DFT results

[PBEsol on HSE06 geometries] m-HfO2(001) on a-SiO2, interstitial H (charge -1; 1.2 Å into the monoclinic HfO2 from the interface; nearest its centre are H at 0.0 Å, Hf at 2.0 Å and Hf at 2.0 Å) in a stack (remark: atoms' shifts narrowly missed their lab check; one small model of the interface): initial-state Hf 4f core-level shift (CLS) in binding energy due to the defect for a single atom at 2.0 Å from its centre (lower in value of 2 inequivalent sites there) = -0.56 eV, initial-state ΔBE(Hf 4f) due to the defect (single atom, higher ΔBE of 2 site types 2.0 Å from defect center) = -0.37 eV, defect-induced initial-state O 1s binding-energy shift for one atom 2.3 Å from the defect center (3rd highest value among 3 site types at that distance) = -0.61 eV, initial-state O 1s binding-energy shift caused by the defect (mean over 2 atoms 2.3 Å from the defect's centre, the 2nd highest in value of 3 sorts there) = -0.36 eV, defect-induced initial-state O 1s binding-energy shift for one atom 2.3 Å from the defect center (highest value among 3 site types at that distance) = -0.29 eV, defect-induced initial-state O 1s CLS of a single atom at 2.5 Å from the centre of the defect = -0.32 eV
[PBEsol on r2SCAN geometries] TiN(001)/m-HfO2(010)/TiN(001) stack with 3.7 extra O atoms per nm², Nb on Hf's site (2.9 Å into the monoclinic HfO2(010) from the electrode's outer plane; nearest its centre are Nb at 0.0 Å, O at 1.8 Å and O at 1.9 Å) in a stack (remark: atoms' shifts narrowly missed their lab check; one small model of the interface): defect-induced initial-state Hf 4f CLS of a single atom at 3.3 Å from the centre of the defect = 0.13 eV, defect-induced initial-state Ti 2p CLS of a single atom at 3.3 Å from the centre of the defect = -0.03 eV, defect-induced initial-state O 1s CLS of a single atom at 3.3 Å from the centre of the defect = -0.06 eV, defect-induced initial-state Hf 4f CLS of a single atom at 3.4 Å from the centre of the defect = 0.07 eV, defect-induced initial-state O 1s CLS of a single atom at 3.4 Å from the centre of the defect = 0.04 eV, defect-induced initial-state Hf 4f CLS of a single atom at 3.5 Å from the centre of the defect = -0.02 eV
[PBEsol on r2SCAN geometries] amorphous HfO2/amorphous SiO2 stack sandwiched between TiN(001) electrodes with 1.7 additional oxygen atoms/nm², Si on Hf's site (3.4 Å into the amorphous HfO2 from the electrode's outer plane; nearest its centre are Si at 0.0 Å, O at 1.6 Å and O at 1.7 Å) in a stack (remark: atoms' shifts narrowly missed their lab check; one small model of the interface; includes a wider rearrangement of the stack): defect-induced initial-state Hf 4f CLS of a single atom at 3.2 Å from the centre of the defect = -0.39 eV, defect-induced initial-state O 1s CLS of a single atom at 3.3 Å from the centre of the defect = -0.42 eV, defect-induced initial-state O 1s CLS of a single atom at 3.4 Å from the centre of the defect = 0.02 eV, initial-state Hf 4f core-level shift (CLS) in binding energy due to the defect for a single atom at 3.5 Å from its centre (lower in value of 2 inequivalent sites there) = -0.13 eV, initial-state ΔBE(Hf 4f) due to the defect (single atom, higher ΔBE of 2 site types 3.5 Å from defect center) = -0.03 eV, defect-induced initial-state N 1s CLS of a single atom at 3.5 Å from the centre of the defect = -0.24 eV